Calculated properties

When the reaction [C2H3O2]* + HfCl4 → Cl* + [C2H3O2]HfCl3* at a full inhibitor layer of acetic acid (bound by AcOH + OH* → C2H3O2* + H2O; 3.8 per nm²) on disordered RuO2 layer on Ru(0001), with 3.8 OH per nm² (a model of ruthenium's native oxide) (1.57 nm² cell, gas at 10 Pa) is calculated with transition-state theory on optB88-vdW//r2SCAN+rVV10 (remark: not checked against measurements; from a constrained structure, not a true saddle; its electronic state is in doubt; one patch of a glass that a learned potential made; other bonds change too; the product can fall back, so it assumes a further step that takes 1 s; with estimated vibrations), the log10(net TOF / s⁻¹) at 150 °C, without competing reactions is -21.2, the log10(net TOF / s⁻¹) at 250 °C, without competing reactions is -17.2 and the log10(net TOF / s⁻¹) at 350 °C, without competing reactions is -14.8.

We ran rev-vdW-DF2 on the reaction CHNH* → CH* + NH* on Si-terminated C54-TiSi2(111) (remark: the surface itself rearranges) and found that its carbon-nitrogen distance in the activated complex (bond being broken) is 1.94 Å, its TS imaginary mode frequency with a frozen slab (absolute value) is 378 cm-1, its net Bader charge on the adsorbate in the activated complex is -2.24 e and its ZPE(TS) − ZPE(reactant state) is -0.10 eV.

We ran ωB97M-V/SMD//B3LYP-D4 on the first transition state in the aqueous cleavage of the Si-N bond of Si(OH)3-NHSiH3 (a cluster model of silicon nitride) by HF2⁻ with NH4⁺ (3 further explicit waters, etchant at 1 mol/L, its parts already together, associative path; at this point: Si-F forms) and found that its WBI of the Si–N bond to the leaving group is 0.78, its IAO charge on the central Si atom is 1.87 e, its IAO charge on the leaving N is -1.19 e and its Wiberg bond index (WBI) for the incipient Si–F bond is 0.20.

When the aqueous cleavage of the B-N bond of B(NH2)(OH)-NHB(NH2)2 (a cluster model of boron nitride) by F⁻ (3 additional explicit water molecules, 1 M etchant, associative mechanism) is calculated with ωB97M-V/C-PCM//B3LYP-D4 (remark: this method missed its lab check), the ΔG‡ at 25 °C (maximum rise in G from the reactants or any prior minimum) is 91.4 kJ mol⁻¹ and the log10 of the per-bond transition state theory rate in s⁻¹ at 25 °C in 1 M etchant is -3.2.

We ran B2GP-PLYP-D3(BJ)//ωB97X-D3(BJ) on the gas-phase dissociative electron attachment e⁻ + WF5(OEt) → WF4(OEt) + F⁻ (remark: not checked against measurements) and found that its thermodynamic threshold (T = 0 K) is 1.68 eV.

When HfO2 (Pbcn, SG 60) with silicon at 6.25% of cation sites (coherent with the (001) plane of the polar phase at -1% biaxial strain, in its own most stable orientation, one SQS supercell (Hf30Si2O64)) is calculated with r2SCAN+rVV10, the average volume per cation is 35.78 Å^3 and the average in-plane stress (positive = tensile, negative = compressive) is 5.5 GPa.

When [MgF(OH)(H2O)4](aq) (distorted octahedral, S = 0) is calculated with ωB97M-V/SMD//B3LYP-D4 with no outer waters, the magnesium–fluorine Wiberg bond order (WBO) is 0.12, the Wiberg bond order of the Mg–hydroxide bond is 0.13, the lowest Mg–H2O bond order (Wiberg) is 0.06 and the Mg–H₂O Wiberg bond order (highest value) is 0.09.

We ran harmonic transition-state theory on r2SCAN+rVV10//rev-vdW-DF2 on the reaction O2* → 2 O* on Al-terminated RuAl(100) precovered with 16.7 O per nm² (slab area 1.07 × 10⁻¹⁴ cm² per cell) (remark: the same calculation in rev-vdW-DF2 missed its lab check on clean surfaces' barriers; the surface itself rearranges; the layer rearranges into a lower form than its reference; it may split as it lands; the layer has a lower arrangement that the search missed; the barrier may be too high, as the path starts above the reactants' lowest state; counts from the reactant's rearranged layer; the top may be too high, as its layer is in a higher form than the reactant's; no saddle was found on the path) and found that its log10 of the forward rate constant in s⁻¹ at 200 °C is 9.3, its log10 of the forward rate constant in s⁻¹ at 300 °C is 10.1 and its log10 of the forward rate constant in s⁻¹ at 400 °C is 10.6.

When TaI/ε-TaN(10-11) (N-terminated surface) is calculated with optB88-vdW//rev-vdW-DF2 (remark: the same calculation in rev-vdW-DF2 missed its lab check), the E_f [reference phases: Ta(s), HI(g), H2(g)] is -1.45 eV.

We ran rev-vdW-DF2 on Sn_Al in IrAl(110) (Al/Ir-terminated, site depth 4.4 Å) (remark: this method missed its lab check on pure metals) and found that its formation energy of substitutional Sn on the Al site (relative to bulk solid α-Sn and Al) is 2.85 eV.

When a Ga atom (bonded to 4 O at 1.81 to 1.90 Å) (the higher in coupling of 2 such) in amorphous InGaZnO4 of low density (4.75 g/cm³) (defect-free, quenched sample 8) is calculated with r2SCAN meta-GGA (remark: such values missed their lab check; a learned potential made the glass), the C_Q (e²qQ/h) of ⁷¹Ga is 26.3 MHz and the electric field gradient asymmetry parameter is 0.76.

We ran HSE06 hybrid DFT on the point defect Bi_{Si} in beta-silicon nitride (M_tot = 1 μ_B at q = 0, M_tot = 0 μ_B at q = -1, metastable state at q = -1) (remark: one charge is never the lowest (negative U); such energies were too low in their lab check) and found that its Eem for electron capture at q = 0 (vertical, if radiative) is 2.13 eV, its vertical electron photoionization energy of the defect in charge state -1 is 3.98 eV, its vertical emission energy for radiative hole capture at charge state -1 is 1.79 eV and its E_opt (vertical), hole photoionization to the valence band from charge 0 is 3.63 eV.

We ran ωB97M-V/C-PCM//B3LYP-D4 on the aqueous reaction H10N6Si4 (SMILES N1[SiH]2N[SiH]3N[SiH]1N[SiH](N2)N3) + H2O → H12N6OSi4 (SMILES N[SiH]1N[SiH]2N[SiH](O)N[SiH](N1)N2) (1 molar in pure water, molecules treated as undissociated, explicit solvent omitted) (remark: checked against only a few measurements) and found that its change in Gibbs energy on reaction at 25 °C is -88.5 kJ mol⁻¹.

We ran RPBE//rev-vdW-DF2 on BHOC(CF3)(CHC(CF3)(O))_ad → hfac_ad + BH_ad at the rhodium (211) surface (hfac: hexafluoroacetylacetonate) (remark: further bonds break past the saddle) and found that its ETS − EIS, with the adsorbed reactant as initial state is 0.65 eV.

When MoOCl4 adsorbed on amorphous Al2O3 with 7.2×10¹⁴ OH/cm² (1.11 nm² of surface per supercell) is calculated with rev-vdW-DF2//r2SCAN+rVV10 (remark: not checked against measurements; includes a surface proton's move; one patch of a glass that a learned potential made; the slab has a lower form), the molecular adsorption energy (negative if bound) is -1.32 eV.

We ran r2SCAN+rVV10 on a parallel bilayer of MoSe2 with its upper layer shifted 5/12 of the cell's long diagonal from AbA AbA stacking (at +4% biaxial strain, sites lettered from the bottom, anions in capitals, AbA BcB is at 1/3) (remark: not checked against measurements) and found that its relative stacking energy (AbA BcB set to zero) is 10.38 meV per unit cell, its van der Waals gap (distance between facing atomic planes) is 3.249 Å and its dipole potential step (upper vacuum relative to lower vacuum) is -39.0 mV.

We ran transition-state theory on ωB97M-V//r2SCAN+rVV10 on the reaction Cl* + H* → HCl(g) (recombinative desorption; both atoms leave one Ge atom) with both atoms from the first of two neighbouring top atoms that aren't dimerised (GeH-Cl and GeH-H) on otherwise H-covered Si(001)-2×1, with its top three layers of Ge (slab model with a 2.36 nm² lateral cell) (remark: r2SCAN+rVV10 missed its lab check on barriers) and found that its log10(k/s⁻¹) at 400 °C is -1.7, its log10(k/s⁻¹) at 600 °C is 1.9, its log10(k/s⁻¹) at 800 °C is 4.1 and its log10(k/s⁻¹) at 1000 °C is 5.7.

When [HfCl2(OH)3(H2O)]⁻(aq) (octahedral, spin multiplicity 1) is calculated with B3LYP-D4/C-PCM with no outer waters, the highest harmonic frequency is 3842 cm-1.

When the band of the symmetric Si-C stretch of CH3 bonded to Si (one mode per cell) at the reacting site after the step O-H* + SiMe3(NMe2) → O-SiMe3* + HNMe2 on hydroxylated wurtzite ZnO(0001), with 5.6 bridging OH per nm² (1.1 nm² cell) is calculated with DFT (PBEsol) (remark: such values missed their lab check in r2SCAN+rVV10; the slab has an unscreened polarization field; the product may have lower forms), the harmonic vibrational frequency is 593 cm-1.

When the gas-phase dissociative electron attachment e⁻ + AlF3(NCMe) → AlF3⁻ + MeCN (NCMe: acetonitrile) is calculated with CCSD(T)//ωB97X-D3(BJ) (remark: not checked against measurements), the thermodynamic threshold (T = 0 K) is 0.41 eV.

We ran PBEsol + Boltzmann transport with a constant relaxation time on Pd7P3 [R-3] (r2SCAN structure) (remark: the same calculation in r2SCAN missed its lab check on Hall coefficients for a constant mean free path; the mean Hall coefficient's sign depends on the scattering that is assumed) and found that its ordinary Hall coefficient for B ∥ a and ωcτ ≪ 1 at 295 K (RH < 0 for electrons) is -4.78 ×10⁻¹⁰ m³/C, its 295 K low-field ordinary Hall coefficient (B along c, electrons negative, holes positive) is -2.14 ×10⁻¹⁰ m³/C and its ordinary Hall coefficient R0 in the weak-field limit at 295 K, averaged over directions (negative for electron-like carriers) is -3.90 ×10⁻¹⁰ m³/C.

When P42/nmc tetragonal Hf0.5Zr0.5O2, Ca on 3.12% of cation sites, compensating O vacancies on 1.56% of O sites (coherent with the (111) plane of the polar phase at 0% biaxial strain, in its own most stable orientation, one SQS supercell (Zr16Hf15CaO63)) is calculated with DFT-LDA (remark: the same calculation in r2SCAN+rVV10 missed its lab check), the energy relative to the polar o-phase (Pca2_1) film is 22.1 meV per formula unit.

We ran HSE06 (relaxed in HSE06) on interstitial H in amorphous In-Ga-Zn-O with an In:Ga:Zn atomic ratio of 4:1:1 (site mean, EF set to the CBM, μ = ½E(H2)) (remark: a learned potential made the glass; not checked against measurements) and found that its energy required to form the defect in charge state +1 is -0.91 eV and its ΔEf for q = -1, considering only hydridic H for q = -1 is 1.26 eV.

When the gas-phase DEA reaction RhBr(CO)3 + e⁻ → Rh(CO)3⁻ + Br is calculated with PBE0-D3(BJ)//ωB97X-D3(BJ) (remark: not checked against measurements), the thermodynamic threshold (T = 0 K) is 0.87 eV.